Simulation summary

monoclinic CaMg₃O₂S₂ (C2) | DFT-HSE06 | calculated VBM–CBM gap 3.69 eV
orthorhombic WMoRu₅Ir (Amm2) | HISS+SOC | calculated VBM–CBM gap 0.00 eV
antiperovskite Mn3AgN (Pm-3m) | DFT-r2SCAN (remark: not the ground state) | N(E) within ~0.2 eV of EF 0.245 states/eV per atom | electron spin polarization in an energy window around EF -21.09 % | maximum site-projected spin moment 3.473 Bohr magnetons; vs observed: ordered moment 3.1 μB (for Mn)
hexagonal W₂RuAl₃ (P6₃/mmc) | MACE-MPA-0 (machine-learned potential) | cell volume per atom 14.5 Å^3/atom